{"compound": "a-HfO2 with a surface OH coverage of 6.7 per nm²", "system": "reaction O-H* + HfCpCl3 → O-Hf(C5H5)Cl2* + HCl (HfCpCl3 = trichloro(cyclopentadienyl)hafnium) at a full inhibitor layer of acetylacetone (enol) (bound by Hacac + OH* → C5H7O2* + H2O; 3.3 per nm²), less one molecule per cell,, 1.19 nm² cell, gas at 10 Pa", "method": "transition-state theory on optB88-vdW//r²SCAN+rVV10", "remark": "not checked against measurements; from a constrained structure, not a true saddle; one patch of a glass that a learned potential made; the inhibitors move aside, over an unknown barrier; the true top may be higher; with estimated vibrations", "log10 of the net rate per site in s⁻¹ at 150 °C, ignoring competing reactions": -6.4, "log10 of the net rate per site in s⁻¹ at 250 °C, ignoring competing reactions": -5.8, "log10 of the net rate per site in s⁻¹ at 350 °C, ignoring competing reactions": -5.3}
{"compound": "bare Cu(111) surface", "system": "reaction HfCl4 → HfCl3* + Cl* at a full inhibitor layer of imidazole (bound by imidazole → C3H3N2* + ½ H2; 6.1 per nm²), less one molecule per cell,, 1.48 nm² cell, gas at 10 Pa", "method": "transition-state theory on optB88-vdW//r²SCAN+rVV10", "remark": "not checked against measurements; the product can fall back, so it assumes a further step that takes 1 s; with estimated vibrations", "log10 of the net rate per site in s⁻¹ at 150 °C, ignoring competing reactions": -18.9, "log10 of the net rate per site in s⁻¹ at 250 °C, ignoring competing reactions": -17.6, "log10 of the net rate per site in s⁻¹ at 350 °C, ignoring competing reactions": -16.7}
{"compound": "bare Ru(0001)", "system": "reaction Ru(tmm)(CO)3 → Ru(tmm)(CO)2* + CO* (Ru(tmm)(CO)3 = tricarbonyl(trimethylenemethane)ruthenium) at a full inhibitor layer of 1-octanethiol (bound by OctSH → C8H17S* + ½ H2; 5.7 per nm²), 1.57 nm² cell, gas at 10 Pa", "method": "transition-state theory on r²SCAN+rVV10", "remark": "not checked against measurements; a higher saddle may lie on the way; an unconfirmed saddle; the inhibitors move aside, over an unknown barrier; the product can fall back, so it assumes a further step that takes 1 s; with estimated vibrations", "log10 of the net rate per site in s⁻¹ at 150 °C, ignoring competing reactions": -34.1, "log10 of the net rate per site in s⁻¹ at 250 °C, ignoring competing reactions": -30.3, "log10 of the net rate per site in s⁻¹ at 350 °C, ignoring competing reactions": -27.7}
{"compound": "bare W(110) surface", "system": "reaction Hf(NMe2)4 → C8H23HfN4* + H* (by C-H scission; Hf(NMe2)4 = tetrakis(dimethylamido)hafnium) at a full inhibitor layer of octylphosphonic acid (bound by OctPO3H2 → PC8H18O3* + ½ H2; 5.4 per nm²), less one molecule per cell,, 1.48 nm² cell, gas at 10 Pa", "method": "transition-state theory on r²SCAN+rVV10", "remark": "not checked against measurements; from a constrained structure, not a true saddle; the final products' energy is unknown; the inhibitors move aside, over an unknown barrier; the reference layer relaxed to a lower form; with estimated vibrations", "log10 of the net rate per site in s⁻¹ at 150 °C, ignoring competing reactions": -75.4, "log10 of the net rate per site in s⁻¹ at 250 °C, ignoring competing reactions": -62.3, "log10 of the net rate per site in s⁻¹ at 350 °C, ignoring competing reactions": -53.4}
{"compound": "methylated amorphous SiO2 with 2.8 Si-CH3/nm² and 1.4 OH/nm² (model of SiOCH)", "system": "reaction [C9H17N2]* + Ru(tmm)(CO)3 → [C9H17N2]Ru(tmm)(CO)2* + CO (Ru(tmm)(CO)3 = tricarbonyl(trimethylenemethane)ruthenium) at a full inhibitor layer of 1,3-diisopropylimidazol-2-ylidene (bound by IiPr + H* → C9H17N2*; 0.7 per nm²), 1.45 nm² cell, gas at 10 Pa", "method": "transition-state theory on optB88-vdW//r²SCAN+rVV10", "remark": "not checked against measurements; a higher saddle may lie on the way; a product has no bond to the surface, and might desorb; an upper limit; assumes that the by-product leaves freely; from a constrained structure, not a true saddle; one patch of a glass that a learned potential made; the final products' energy is unknown; the slab may have a lower form; with estimated vibrations", "log10 of the net rate per site in s⁻¹ at 150 °C, ignoring competing reactions": -23.1, "log10 of the net rate per site in s⁻¹ at 250 °C, ignoring competing reactions": -18.8, "log10 of the net rate per site in s⁻¹ at 350 °C, ignoring competing reactions": -15.9}
{"compound": "bare TiN(100)", "system": "reaction C4H10N* + H2 → BuNH2 + H* at a full inhibitor layer of butylamine (bound by BuNH2 → C4H10N* + ½ H2; 5.6 per nm²), 1.78 nm² cell, gas at 10 Pa", "method": "transition-state theory on rev-vdW-DF2//r²SCAN+rVV10", "remark": "r2SCAN+rVV10 missed its lab check on layers' densities and losses; with estimated vibrations", "log10 of the net rate per site in s⁻¹ at 150 °C, ignoring competing reactions": -9.2, "log10 of the net rate per site in s⁻¹ at 250 °C, ignoring competing reactions": -5.9, "log10 of the net rate per site in s⁻¹ at 350 °C, ignoring competing reactions": -3.7, "log10 of the net rate per site in s⁻¹ at 450 °C, ignoring competing reactions": -2.2}